First-principles data

According to DFT-r2SCAN, the (010) surface plane of CaAg intermetallic (space group No. 63) (remark: on (010), with the saddle 0.53 eV below the gas) has a r²SCAN barrier height E$_b$ for dissociative chemisorption of gaseous H$_2$O of 0.00 eV. At the DFT-r2SCAN level, the (110) surface plane of hafnium iron germanide (Hf$_4$Fe$_4$Ge$_7$) (space group No. 139) (remark: on the HfGe2 side of (110), with the saddle 0.49 eV below the gas) shows a r²SCAN barrier height E$_b$ for dissociative chemisorption of gaseous H$_2$O of 0.00 eV. According to DFT-r2SCAN, the (103) Cu2TmGe2 surface (space group I4/mmm) (remark: on (103), with the saddle 0.23 eV below the gas) has a r²SCAN barrier height E$_b$ for dissociative chemisorption of gaseous H$_2$O of 0.00 eV. At the DFT-r2SCAN level, the CuAu-ordered InGaSb$_2$(100) surface (remark: on the GaSb side of (100), O next to Ga, H to Sb) shows a r²SCAN barrier height E$_b$ for dissociative chemisorption of gaseous H$_2$O of 0.38 eV, a ΔE‡_diss(H$_2$O*, r²SCAN) of 1.03 eV, an E$_{TS}$(H$_2$O dissociation, r²SCAN) of 0.376 eV and an energy of dissociatively adsorbed H$_2$O with adjacent fragments, using the r²SCAN functional of -0.23 eV. According to DFT-r2SCAN, the (110) surface plane of Hf$_3$Cu$_4$ intermetallic (space group No. 139) (remark: on (110), with the saddle 1.02 eV below the gas) has a r²SCAN barrier height E$_b$ for dissociative chemisorption of gaseous H$_2$O of 0.00 eV. At the DFT-r2SCAN level, the (10$\bar{1}$1) surface plane of Ta$_8$Sn intermetallic (space group No. 148) (remark: on the Ta side of (10−11), with the saddle 0.74 eV below the gas) shows a r²SCAN barrier height E$_b$ for dissociative chemisorption of gaseous H$_2$O of 0.00 eV. At the DFT-r2SCAN level, the (10$\bar{1}$0) surface plane of Cu$_3$Ga intermetallic (space group No. 194) (remark: on (10−10), O next to Ga, H to Cu) shows a r²SCAN barrier height E$_b$ for dissociative chemisorption of gaseous H$_2$O of 0.80 eV, a ΔE‡_diss(H$_2$O*, r²SCAN) of 1.15 eV and an E$_{TS}$(H$_2$O dissociation, r²SCAN) of 0.8 eV. According to DFT-r2SCAN, the (112) surface plane of platinum palladium silicide (Pt$_2$PdSi) (space group No. 63) (remark: on (112), with the saddle 0.07 eV below the gas) has a r²SCAN barrier height E$_b$ for dissociative chemisorption of gaseous H$_2$O of 0.00 eV. At the DFT-r2SCAN level, the (111) surface of LiCu2 (space group Fd-3m) (remark: on (111), with the saddle 0.27 eV below the gas) shows a r²SCAN barrier height E$_b$ for dissociative chemisorption of gaseous H$_2$O of 0.00 eV. At the DFT-r2SCAN level, the (101) surface of ScCoSn (space group Pnma) (remark: on (101), with the saddle 0.65 eV below the gas) shows a r²SCAN barrier height E$_b$ for dissociative chemisorption of gaseous H$_2$O of 0.00 eV. According to DFT-r2SCAN, the (010) surface of MgHf2N3 (space group Pnma) (remark: on (010), with the saddle 0.69 eV below the gas) has a r²SCAN barrier height E$_b$ for dissociative chemisorption of gaseous H$_2$O of 0.00 eV. At the DFT-r2SCAN level, the Ti$_3$SiN$_2$(10$\bar{1}$0) surface (space group No. 194) (remark: on (10−10), with the saddle 0.18 eV below the gas) shows a r²SCAN barrier height E$_b$ for dissociative chemisorption of gaseous H$_2$O of 0.00 eV. According to DFT-r2SCAN, the (001) surface plane of barium cobalt silicide (BaCoSi$_2$) (space group No. 59) (remark: on (001), with the saddle 0.63 eV below the gas) has a r²SCAN barrier height E$_b$ for dissociative chemisorption of gaseous H$_2$O of 0.00 eV. According to DFT-r2SCAN, the (111) surface plane of NpIn$_3$ intermetallic (space group No. 221) (remark: on (111), with the saddle 0.04 eV below the gas) has a r²SCAN barrier height E$_b$ for dissociative chemisorption of gaseous H$_2$O of 0.00 eV. At the DFT-r2SCAN level, the (041) surface plane of Ta$_7$Mo intermetallic (space group No. 65) (remark: on (041), with the saddle 0.64 eV below the gas) shows a r²SCAN barrier height E$_b$ for dissociative chemisorption of gaseous H$_2$O of 0.00 eV. At the DFT-r2SCAN level, the (100) surface plane of hafnium titanium carbide (HfTi$_3$C$_4$) (space group No. 221) (remark: on the HfTiC2 side of (100), with the saddle 0.33 eV below the gas) shows a r²SCAN barrier height E$_b$ for dissociative chemisorption of gaseous H$_2$O of 0.00 eV.